Computed values

We ran PBEsol on MgHfIr2 in Fm-3m (on the lattice of MgTiIr2) and found that its average DOS within approximately ±0.2 eV of the Fermi level is 0.073 states/eV per atom.